1. amorphous SiO2 with 4.1 OH per nm², band of the bend of OH bonded to Si (the 3rd highest in wavenumber of 4 such; one mode per cell) at the reacting site after the step O-H* + O-MoCl4* → (O)2MoCl3* + HCl (earlier: MoCl5 binds at O-H and loses Cl as HCl), 1.5 nm² cell: GGA-PBEsol (remark: not checked against measurements; one small patch, and a learned potential made the glass; the product may have lower forms) per-cell infrared absorption intensity for light polarized normal to the surface 18 km/mol
2. (2×1)-reconstructed Si(100) surface with each dimer atom capped by a single H, band of the rock of CH3 bonded to Al (the highest in wavenumber of 3 such; one mode per cell) at the reacting site after the step Si-H* + AlMe3 → Si-AlMe2* + CH4, 1.2 nm² cell: r2SCAN+rVV10 (remark: not checked against measurements; this method's intensities are noisy on Si and Ge, and weak ones by twofold or more; the product may have lower forms) per-cell infrared absorption intensity for light polarized normal to the surface 73 km/mol